Calculated properties

gaseous Hf(OH)3, name: trihydroxohafnium by ωB97M-V without VV10//ωB97X-D3(BJ) (remark: not checked against measurements) → orientationally averaged static electronic polarizability 9.58 Å^3
freestanding (101)-oriented rutile TiO2 (P42/mnm) film 6 cation layers thick, (2×1) surface cell of 50 Å², 5 H2O adsorbed per side by one-shot HSE06 on r2SCAN+rVV10 orbitals and geometries (remark: not checked against measurements; some molecules are loosely bound and turn easily; sensitive to the arrangement of H; one-shot gaps come out too wide in this compound; the k-mesh can miss a band edge) → depth of the bulk conduction band minimum below the higher of the two surface vacuum levels 3.01 eV, electron affinity from the bulk CBM at the surface with the lower vacuum level 2.75 eV